DFT results

trigonal WMoSi₂C₄ [P3m1] was studied in PBEsol (remark: without LO-TO splitting), where its highest optical phonon frequency at Γ equals 817 cm⁻¹. Within MACE-MPA-0 (machine-learned potential), Nb2VMn [Fm-3m] is found to have a formation energy per atom of -0.06 eV/atom. rhombohedral ordered ZnSe₀.₈Te₀.₂ [R3m] was studied in LDA, where its electron effective mass m* equals 0.08 mₑ. rhombohedral SrC₆ [R3̄m] was studied in PBEsol, where its average volume per atom equals 11.3 Å³ per atom. Within PBEsol, orthorhombic TaWNiCu [Pmmm] is found to have a formation energy per atom of 0.07 eV/atom. Within PBEsol, monoclinic Bi₅SbAs₃Se₃ [Cm] is found to have a mean bond length at the Bi site for 6-fold coordination of 2.999 Å and a mean bond length at the Sb site for 6-fold coordination of 2.941 Å. Within WC, monoclinic Cu₅Au [C2/m] is found to have a calculated energy band gap of 0.00 eV. Within MS0, Ti3CN2 [I4/mmm] is found to have a DOS within ~0.2 eV of E_F of 0.336 states/eV per atom. Within r2SCAN+D3(BJ), monoclinic RbSbO₂ [C2/c] is found to have an average volume per atom of 20.3 Å³ per atom. cubic LiTiPdGa [F4̄3m] was studied in PBEsol, where its formation energy per atom equals -0.60 eV/atom. monoclinic BaAgBiS₃ [P2₁/m] was studied in PBEsol+D3, where its calculated energy band gap equals 0.97 eV. monoclinic Mg₂Si₂PAs₃ [C2] was studied in SevenNet-l3i5 (machine-learned potential), where its formation energy per atom equals -0.34 eV/atom.